Relaxed structures from a DFT study of Pt at the Σ13 (431)[-111] symmetric tilt grain boundary in bcc Mo

They can include metastable forms and reference structures, such as a clean host or a free molecule. Learned potentials proposed many of the starting structures, and made any amorphous part.

A periodic cell (Mo159Pt), relaxed in r2SCAN with the first 24 atoms held:
160
Lattice="10.9146 0 0 -4.5478 9.2756 0 0 0 25.2111" pbc="T T T"
Mo 1.447 1.663 0.618
Mo 4.175 1.663 0.618
Mo 6.904 1.663 0.618
Mo 9.633 1.663 0.618
Mo -2.049 4.208 0.898
Mo 0.68 4.208 0.898
Mo 3.409 4.208 0.898
Mo 6.138 4.208 0.898
Mo -2.865 6.838 1.715
Mo -0.137 6.838 1.715
Mo 2.592 6.838 1.715
Mo 5.321 6.838 1.715
Mo -0.591 2.2 23.496
Mo 2.138 2.2 23.496
Mo 4.866 2.2 23.496
Mo 7.595 2.2 23.496
Mo -4.323 8.845 24.313
Mo -1.594 8.845 24.313
Mo 1.135 8.845 24.313
Mo 3.864 8.845 24.313
Mo -0.827 6.301 24.593
Mo 1.902 6.301 24.593
Mo 4.63 6.301 24.593
Mo 7.359 6.301 24.593
Mo -3.893 9.242 2.329
Mo -1.165 9.243 2.332
Mo 1.558 9.246 2.335
Mo 4.291 9.243 2.334
Mo -0.265 2.519 2.945
Mo 2.463 2.518 2.944
Mo 5.19 2.517 2.945
Mo 7.918 2.52 2.942
Mo -1.124 4.978 3.457
Mo 1.605 4.977 3.461
Mo 4.334 4.977 3.457
Mo 7.062 4.977 3.457
Mo -2.055 7.48 4.161
Mo 0.674 7.48 4.161
Mo 3.402 7.481 4.159
Mo 6.135 7.479 4.166
Mo 1.581 0.709 4.776
Mo 4.293 0.714 4.793
Mo 7.035 0.709 4.777
Mo 9.758 0.704 4.758
Mo 0.657 3.211 5.376
Mo 3.383 3.211 5.381
Mo 6.112 3.211 5.377
Mo 8.842 3.211 5.377
Mo -0.223 5.698 5.97
Mo 2.509 5.705 5.967
Mo 5.233 5.697 5.97
Mo 7.974 5.689 5.979
Mo -3.888 8.209 6.638
Mo -1.157 8.211 6.637
Mo 1.572 8.208 6.638
Mo 4.301 8.21 6.639
Mo -0.24 1.409 7.184
Mo 5.235 1.422 7.232
Mo 7.964 1.42 7.228
Mo 2.468 1.433 7.282
Mo 4.315 3.924 7.833
Mo 7.04 3.925 7.829
Mo 1.6 3.955 7.816
Mo -1.112 3.897 7.863
Mo -2.045 6.411 8.442
Mo 0.676 6.434 8.445
Mo 6.135 6.429 8.444
Mo 3.42 6.448 8.451
Mo -2.961 8.877 9.147
Mo -0.257 8.931 9.144
Mo 2.476 8.933 9.149
Mo 5.234 8.971 9.178
Pt 0.645 2.051 9.702
Mo 3.467 2.124 9.678
Mo 6.155 2.114 9.662
Mo 8.835 2.113 9.66
Mo -0.197 4.721 10.279
Mo 2.51 4.663 10.263
Mo 5.25 4.663 10.277
Mo 7.981 4.662 10.273
Mo -1.242 7.084 10.903
Mo 1.49 7.086 10.89
Mo 4.21 7.068 10.891
Mo 6.953 7.05 10.879
Mo 2.443 0.418 11.641
Mo 5.213 0.418 11.702
Mo 7.951 0.43 11.726
Mo 10.642 0.413 11.845
Mo -0.957 2.955 11.939
Mo 1.78 2.999 12.015
Mo 4.461 2.968 11.999
Mo 7.187 2.972 11.987
Mo -3.276 7.594 13.214
Mo -0.548 7.627 13.227
Mo 2.182 7.608 13.227
Mo 4.899 7.57 13.235
Mo 5.67 5.047 13.512
Mo 8.419 5.048 13.49
Mo 0.214 5.064 13.503
Mo 2.937 5.052 13.52
Mo 1.036 2.437 14.304
Mo 3.764 2.44 14.331
Mo 6.505 2.427 14.321
Mo 9.231 2.425 14.287
Mo 2.056 0.029 14.921
Mo 4.794 0.031 14.944
Mo 7.523 0.022 14.937
Mo 10.246 0.022 14.92
Mo 6.625 6.745 15.545
Mo -1.567 6.751 15.547
Mo 1.159 6.753 15.548
Mo 3.891 6.749 15.556
Mo -0.707 4.289 16.052
Mo 2.017 4.294 16.065
Mo 4.751 4.289 16.065
Mo 7.483 4.287 16.055
Mo 0.215 1.784 16.763
Mo 2.946 1.791 16.765
Mo 5.681 1.788 16.767
Mo 8.412 1.785 16.76
Mo -3.412 8.562 17.373
Mo -0.685 8.563 17.378
Mo 2.045 8.562 17.384
Mo 4.775 8.558 17.38
Mo -2.488 6.056 17.98
Mo 0.237 6.057 17.982
Mo 2.966 6.057 17.982
Mo 5.7 6.056 17.982
Mo -1.61 3.57 18.572
Mo 1.118 3.57 18.573
Mo 3.848 3.57 18.574
Mo 6.579 3.571 18.573
Mo 2.053 1.058 19.243
Mo 4.782 1.059 19.244
Mo 7.512 1.059 19.241
Mo 10.241 1.058 19.241
Mo -1.615 7.847 19.832
Mo 1.114 7.848 19.834
Mo 3.845 7.848 19.833
Mo 6.573 7.847 19.834
Mo -0.692 5.344 20.436
Mo 2.036 5.345 20.436
Mo 4.765 5.344 20.435
Mo 7.494 5.344 20.436
Mo 0.223 2.842 21.05
Mo 2.952 2.841 21.051
Mo 5.681 2.841 21.05
Mo 8.41 2.841 21.05
Mo 1.153 0.338 21.755
Mo 3.882 0.337 21.756
Mo 6.611 0.338 21.756
Mo 9.339 0.337 21.755
Mo -2.538 7.155 22.267
Mo 0.19 7.155 22.268
Mo 2.919 7.155 22.268
Mo 5.647 7.155 22.267
Mo -1.617 4.605 22.881
Mo 1.111 4.605 22.882
Mo 3.839 4.605 22.881
Mo 6.568 4.606 22.881

A slab (Mo159Pt), relaxed in r2SCAN with the first 24 atoms held:
160
Lattice="10.9146 0 0 -4.5478 9.2756 0 0 0 36.94" pbc="T T F"
Mo -0.585 2.224 16.757
Mo 2.144 2.224 16.757
Mo 4.873 2.224 16.757
Mo 7.601 2.224 16.757
Mo -4.319 8.871 17.565
Mo -1.59 8.871 17.565
Mo 1.139 8.871 17.565
Mo 3.868 8.871 17.565
Mo -0.819 6.332 17.856
Mo 1.911 6.332 17.856
Mo 4.639 6.332 17.856
Mo 7.368 6.332 17.856
Mo 1.452 1.682 19.084
Mo 4.18 1.682 19.084
Mo 6.909 1.682 19.084
Mo 9.638 1.682 19.084
Mo -2.052 4.222 19.363
Mo 0.677 4.222 19.363
Mo 3.405 4.222 19.363
Mo 6.134 4.222 19.363
Mo -2.862 6.845 20.187
Mo -0.134 6.845 20.187
Mo 2.595 6.845 20.187
Mo 5.324 6.845 20.187
Mo -3.423 7.446 6.494
Mo -0.694 7.446 6.494
Mo 2.034 7.446 6.494
Mo 4.763 7.446 6.494
Mo 0.179 5.026 7.017
Mo 2.907 5.026 7.017
Mo 5.636 5.026 7.017
Mo 8.364 5.026 7.017
Mo 1.14 2.524 7.618
Mo 3.869 2.524 7.618
Mo 6.598 2.524 7.618
Mo 9.326 2.524 7.618
Mo 2.032 0.05 8.109
Mo 4.761 0.049 8.109
Mo 7.489 0.049 8.109
Mo 10.218 0.05 8.109
Mo -1.568 6.811 8.769
Mo 1.16 6.811 8.769
Mo 3.889 6.811 8.769
Mo 6.618 6.811 8.769
Mo -0.681 4.309 9.372
Mo 2.048 4.309 9.372
Mo 4.776 4.309 9.372
Mo 7.505 4.309 9.372
Mo 0.262 1.81 9.998
Mo 2.991 1.81 9.998
Mo 5.72 1.81 9.998
Mo 8.448 1.81 9.998
Mo -3.396 8.607 10.602
Mo -0.667 8.607 10.602
Mo 2.062 8.607 10.602
Mo 4.79 8.607 10.602
Mo -2.493 6.095 11.256
Mo 0.236 6.095 11.256
Mo 2.964 6.095 11.256
Mo 5.693 6.095 11.256
Mo -1.599 3.586 11.849
Mo 1.13 3.585 11.849
Mo 3.859 3.586 11.849
Mo 6.588 3.586 11.849
Mo 2.062 1.082 12.498
Mo 4.791 1.082 12.498
Mo 7.52 1.082 12.498
Mo 10.248 1.081 12.498
Mo -1.614 7.885 13.09
Mo 1.114 7.885 13.09
Mo 3.843 7.885 13.09
Mo 6.572 7.885 13.09
Mo -0.675 5.378 13.701
Mo 2.054 5.378 13.7
Mo 4.782 5.378 13.701
Mo 7.511 5.378 13.701
Mo 0.236 2.873 14.312
Mo 2.965 2.873 14.312
Mo 5.694 2.873 14.311
Mo 8.422 2.873 14.312
Mo 1.163 0.368 15.008
Mo 3.892 0.368 15.008
Mo 6.621 0.368 15.008
Mo 9.349 0.368 15.008
Mo -2.53 7.182 15.521
Mo 0.199 7.182 15.521
Mo 2.928 7.182 15.522
Mo 5.656 7.182 15.521
Mo -1.609 4.631 16.148
Mo 1.12 4.631 16.149
Mo 3.849 4.631 16.149
Mo 6.577 4.631 16.148
Mo -3.887 9.255 20.791
Mo -1.161 9.257 20.796
Mo 1.568 9.255 20.794
Mo 4.297 9.257 20.799
Mo -0.262 2.533 21.412
Mo 2.467 2.532 21.417
Mo 5.194 2.533 21.417
Mo 7.922 2.533 21.416
Mo -1.114 4.99 21.931
Mo 1.614 4.991 21.931
Mo 4.34 4.992 21.933
Mo 7.07 4.99 21.931
Mo -2.043 7.495 22.628
Mo 0.686 7.495 22.629
Mo 3.412 7.494 22.627
Mo 6.144 7.493 22.626
Mo 1.587 0.727 23.24
Mo 4.321 0.726 23.239
Mo 7.042 0.727 23.24
Mo 9.777 0.723 23.233
Mo 0.657 3.232 23.85
Mo 8.839 3.228 23.846
Mo 3.382 3.232 23.85
Mo 6.108 3.233 23.851
Mo -0.218 5.704 24.441
Mo 2.51 5.701 24.448
Mo 5.238 5.704 24.443
Mo 7.965 5.705 24.44
Mo -3.872 8.206 25.09
Mo -1.147 8.208 25.087
Mo 1.582 8.207 25.089
Mo 4.313 8.212 25.087
Mo -0.229 1.441 25.683
Mo 2.51 1.441 25.682
Mo 5.222 1.449 25.7
Mo 7.956 1.444 25.681
Mo -1.136 3.961 26.325
Mo 7.057 3.959 26.333
Mo 1.607 3.954 26.353
Mo 4.324 3.953 26.352
Mo -2.006 6.432 26.944
Mo 0.711 6.431 26.943
Mo 3.446 6.437 26.942
Mo 6.169 6.437 26.947
Mo -2.944 8.927 27.579
Mo -0.227 8.941 27.563
Mo 2.502 8.936 27.565
Mo 5.228 8.928 27.565
Mo 0.644 2.139 28.087
Mo 3.393 2.162 28.206
Mo 6.155 2.162 28.175
Mo 8.863 2.162 28.164
Mo -0.221 4.635 28.808
Mo 2.509 4.741 28.841
Mo 5.205 4.66 28.849
Mo 7.95 4.667 28.826
Mo -1.135 7.14 29.333
Mo 1.6 7.149 29.307
Mo 4.342 7.168 29.327
Mo 7.04 7.152 29.319
Mo 2.527 0.274 29.917
Mo 5.174 0.39 29.935
Mo 7.92 0.395 29.918
Mo 10.67 0.424 29.884
Mo -1.224 2.83 30.449
Pt 1.556 2.789 30.431
Mo 4.352 2.785 30.462
Mo 7.053 2.802 30.471

A slab (Mo159Pt), relaxed in r2SCAN with the first 24 atoms held:
160
Lattice="10.9146 0 0 -4.5478 9.2756 0 0 0 36.94" pbc="T T F"
Mo -0.585 2.224 16.757
Mo 2.144 2.224 16.757
Mo 4.873 2.224 16.757
Mo 7.601 2.224 16.757
Mo -4.319 8.871 17.565
Mo -1.59 8.871 17.565
Mo 1.139 8.871 17.565
Mo 3.868 8.871 17.565
Mo -0.819 6.332 17.856
Mo 1.911 6.332 17.856
Mo 4.639 6.332 17.856
Mo 7.368 6.332 17.856
Mo 1.452 1.682 19.084
Mo 4.18 1.682 19.084
Mo 6.909 1.682 19.084
Mo 9.638 1.682 19.084
Mo -2.052 4.222 19.363
Mo 0.677 4.222 19.363
Mo 3.405 4.222 19.363
Mo 6.134 4.222 19.363
Mo -2.862 6.845 20.187
Mo -0.134 6.845 20.187
Mo 2.595 6.845 20.187
Mo 5.324 6.845 20.187
Mo -3.42 7.456 6.495
Mo -0.692 7.456 6.495
Mo 2.037 7.456 6.495
Mo 4.766 7.456 6.495
Mo 0.181 5.036 7.018
Mo 2.91 5.036 7.018
Mo 5.639 5.036 7.018
Mo 8.367 5.036 7.018
Mo 1.143 2.534 7.618
Mo 3.871 2.534 7.618
Mo 6.6 2.534 7.618
Mo 9.329 2.534 7.618
Mo 2.035 0.059 8.11
Mo 4.764 0.059 8.11
Mo 7.492 0.059 8.11
Mo 10.221 0.059 8.11
Mo -1.566 6.82 8.769
Mo 1.163 6.82 8.769
Mo 3.891 6.82 8.769
Mo 6.62 6.82 8.769
Mo -0.679 4.317 9.372
Mo 2.05 4.317 9.372
Mo 4.779 4.317 9.372
Mo 7.507 4.317 9.372
Mo 0.265 1.818 9.998
Mo 2.993 1.818 9.998
Mo 5.722 1.818 9.998
Mo 8.45 1.818 9.998
Mo -3.394 8.615 10.602
Mo -0.665 8.615 10.602
Mo 2.064 8.615 10.602
Mo 4.792 8.615 10.602
Mo -2.491 6.102 11.256
Mo 0.237 6.102 11.256
Mo 2.966 6.102 11.256
Mo 5.695 6.102 11.256
Mo -1.597 3.592 11.849
Mo 1.132 3.592 11.849
Mo 3.861 3.592 11.849
Mo 6.59 3.592 11.849
Mo 2.064 1.088 12.498
Mo 4.793 1.087 12.498
Mo 7.521 1.087 12.498
Mo 10.25 1.087 12.498
Mo -1.613 7.89 13.09
Mo 1.116 7.89 13.09
Mo 3.845 7.89 13.09
Mo 6.573 7.89 13.09
Mo -0.674 5.383 13.701
Mo 2.055 5.383 13.701
Mo 4.783 5.383 13.7
Mo 7.512 5.383 13.7
Mo 0.237 2.876 14.312
Mo 2.966 2.876 14.312
Mo 5.695 2.877 14.312
Mo 8.423 2.876 14.312
Mo 1.164 0.371 15.008
Mo 3.893 0.371 15.007
Mo 6.621 0.371 15.008
Mo 9.35 0.371 15.008
Mo -2.529 7.184 15.521
Mo 0.2 7.184 15.522
Mo 2.929 7.184 15.521
Mo 5.657 7.184 15.522
Mo -1.609 4.633 16.148
Mo 1.119 4.633 16.148
Mo 3.848 4.633 16.148
Mo 6.577 4.632 16.148
Mo -3.889 9.256 20.793
Mo -1.159 9.254 20.792
Mo 1.567 9.256 20.791
Mo 4.295 9.257 20.794
Mo -0.262 2.529 21.414
Mo 2.466 2.531 21.417
Mo 5.196 2.532 21.417
Mo 7.923 2.533 21.413
Mo -1.117 4.989 21.93
Mo 1.61 4.99 21.931
Mo 4.342 4.99 21.93
Mo 7.066 4.992 21.932
Mo -2.043 7.496 22.628
Mo 0.687 7.499 22.634
Mo 3.415 7.497 22.629
Mo 6.142 7.496 22.628
Mo 1.591 0.729 23.237
Mo 4.319 0.731 23.237
Mo 7.048 0.727 23.242
Mo 9.78 0.731 23.238
Mo 3.383 3.237 23.849
Mo 6.113 3.237 23.849
Mo 8.841 3.237 23.844
Mo 0.659 3.234 23.852
Mo -0.223 5.705 24.437
Mo 2.516 5.707 24.438
Mo 7.97 5.71 24.439
Mo 5.231 5.712 24.454
Mo -3.874 8.214 25.086
Mo -1.152 8.215 25.089
Mo 1.577 8.21 25.088
Mo 4.311 8.209 25.09
Mo 2.514 1.446 25.693
Mo 5.231 1.449 25.679
Mo -0.222 1.451 25.682
Mo 7.969 1.457 25.674
Mo -1.131 3.958 26.339
Mo 4.326 3.965 26.34
Mo 7.061 3.959 26.336
Mo 1.61 3.966 26.35
Mo 0.692 6.422 26.878
Mo 6.176 6.437 26.937
Mo -2.022 6.445 26.954
Mo 3.419 6.445 26.964
Mo 2.523 8.992 27.526
Mo -2.958 8.938 27.564
Mo -0.207 8.922 27.588
Mo 5.24 8.925 27.566
Mo 0.706 2.168 28.166
Mo 3.437 2.154 28.166
Mo 6.154 2.158 28.169
Mo 8.896 2.167 28.173
Mo -0.219 4.712 28.814
Mo 5.217 4.667 28.835
Mo 7.948 4.677 28.83
Mo 2.507 4.639 28.867
Mo 4.402 7.127 29.312
Mo 7.052 7.146 29.35
Mo -1.2 7.176 29.333
Pt 1.618 7.169 29.292
Mo 7.873 0.341 29.886
Mo 2.472 0.368 29.931
Mo 10.628 0.379 29.913
Mo 5.106 0.406 29.971
Mo -1.166 2.781 30.428
Mo 1.6 2.8 30.425
Mo 7.023 2.771 30.446
Mo 4.344 2.794 30.477

A slab (Mo159Pt), relaxed in r2SCAN with the first 24 atoms held:
160
Lattice="10.9146 0 0 -4.5478 9.2756 0 0 0 36.94" pbc="T T F"
Mo -0.585 2.224 16.757
Mo 2.144 2.224 16.757
Mo 4.873 2.224 16.757
Mo 7.601 2.224 16.757
Mo -4.319 8.871 17.565
Mo -1.59 8.871 17.565
Mo 1.139 8.871 17.565
Mo 3.868 8.871 17.565
Mo -0.819 6.332 17.856
Mo 1.911 6.332 17.856
Mo 4.639 6.332 17.856
Mo 7.368 6.332 17.856
Mo 1.452 1.682 19.084
Mo 4.18 1.682 19.084
Mo 6.909 1.682 19.084
Mo 9.638 1.682 19.084
Mo -2.052 4.222 19.363
Mo 0.677 4.222 19.363
Mo 3.405 4.222 19.363
Mo 6.134 4.222 19.363
Mo -2.862 6.845 20.187
Mo -0.134 6.845 20.187
Mo 2.595 6.845 20.187
Mo 5.324 6.845 20.187
Mo -3.423 7.447 6.494
Mo -0.694 7.447 6.494
Mo 2.035 7.447 6.494
Mo 4.763 7.447 6.494
Mo 0.179 5.028 7.017
Mo 2.908 5.028 7.017
Mo 5.636 5.028 7.017
Mo 8.365 5.028 7.017
Mo 1.141 2.526 7.618
Mo 3.869 2.526 7.618
Mo 6.598 2.526 7.618
Mo 9.327 2.526 7.618
Mo 2.033 0.051 8.109
Mo 4.762 0.051 8.109
Mo 7.49 0.051 8.109
Mo 10.219 0.051 8.109
Mo -1.568 6.813 8.769
Mo 1.161 6.813 8.769
Mo 3.89 6.813 8.769
Mo 6.618 6.813 8.769
Mo -0.68 4.31 9.372
Mo 2.048 4.31 9.372
Mo 4.777 4.31 9.372
Mo 7.506 4.31 9.372
Mo 0.263 1.811 9.998
Mo 2.991 1.811 9.998
Mo 5.72 1.811 9.998
Mo 8.449 1.811 9.998
Mo -3.395 8.609 10.602
Mo -0.667 8.609 10.602
Mo 2.062 8.609 10.602
Mo 4.79 8.609 10.602
Mo -2.493 6.096 11.256
Mo 0.236 6.096 11.256
Mo 2.965 6.096 11.256
Mo 5.693 6.096 11.256
Mo -1.598 3.587 11.849
Mo 1.131 3.587 11.849
Mo 3.859 3.587 11.849
Mo 6.588 3.587 11.849
Mo 2.063 1.083 12.498
Mo 4.791 1.083 12.498
Mo 7.52 1.083 12.498
Mo 10.249 1.083 12.498
Mo -1.614 7.886 13.09
Mo 1.115 7.886 13.09
Mo 3.844 7.886 13.09
Mo 6.572 7.886 13.09
Mo -0.675 5.379 13.701
Mo 2.054 5.379 13.701
Mo 4.783 5.379 13.701
Mo 7.512 5.379 13.701
Mo 0.236 2.873 14.312
Mo 2.965 2.873 14.312
Mo 5.694 2.874 14.312
Mo 8.422 2.873 14.312
Mo 1.163 0.369 15.008
Mo 3.892 0.368 15.008
Mo 6.621 0.369 15.008
Mo 9.349 0.368 15.008
Mo -2.53 7.182 15.521
Mo 0.199 7.182 15.522
Mo 2.928 7.182 15.521
Mo 5.656 7.182 15.522
Mo -1.609 4.632 16.149
Mo 1.12 4.631 16.15
Mo 3.849 4.632 16.15
Mo 6.577 4.631 16.15
Mo -3.89 9.255 20.788
Mo -1.162 9.254 20.794
Mo 1.567 9.256 20.791
Mo 4.297 9.255 20.794
Mo -0.263 2.531 21.416
Mo 2.465 2.531 21.416
Mo 5.193 2.532 21.418
Mo 7.923 2.531 21.417
Mo -1.116 4.99 21.932
Mo 1.615 4.99 21.932
Mo 4.341 4.991 21.93
Mo 7.071 4.989 21.928
Mo -2.049 7.496 22.632
Mo 0.688 7.494 22.629
Mo 3.409 7.497 22.63
Mo 6.139 7.494 22.626
Mo 1.592 0.728 23.242
Mo 4.32 0.728 23.237
Mo 7.048 0.726 23.238
Mo 9.777 0.727 23.239
Mo 0.655 3.233 23.848
Mo 8.838 3.233 23.849
Mo 3.379 3.229 23.855
Mo 6.109 3.235 23.85
Mo -0.216 5.704 24.436
Mo 2.515 5.705 24.443
Mo 5.24 5.707 24.437
Mo 7.968 5.705 24.442
Mo -3.886 8.207 25.093
Mo -1.143 8.207 25.081
Mo 1.572 8.216 25.1
Mo 4.307 8.209 25.094
Mo -0.229 1.446 25.68
Mo 2.5 1.439 25.688
Mo 5.232 1.446 25.684
Mo 7.96 1.447 25.682
Mo -1.124 3.948 26.339
Mo 1.602 3.959 26.337
Mo 4.335 3.967 26.337
Mo 7.06 3.963 26.34
Mo -2.007 6.433 26.943
Mo 0.712 6.437 26.933
Mo 3.453 6.441 26.945
Mo 6.164 6.435 26.951
Mo -2.976 8.908 27.492
Mo -0.253 8.94 27.587
Mo 2.496 8.935 27.563
Mo 5.222 8.955 27.59
Mo 3.453 2.194 28.146
Mo 0.718 2.142 28.193
Mo 6.16 2.151 28.171
Mo 8.878 2.168 28.167
Mo -0.236 4.665 28.818
Mo 5.216 4.672 28.849
Mo 7.935 4.689 28.832
Mo 2.461 4.676 28.853
Mo -1.11 7.112 29.316
Mo 1.569 7.149 29.325
Mo 4.324 7.163 29.323
Mo 7.074 7.182 29.295
Mo 5.234 0.327 29.918
Pt 2.412 0.371 29.911
Mo 7.902 0.375 29.955
Mo 10.562 0.441 29.959
Mo 4.268 2.757 30.403
Mo 7.024 2.78 30.439
Mo -1.147 2.815 30.465
Mo 1.491 2.895 30.459
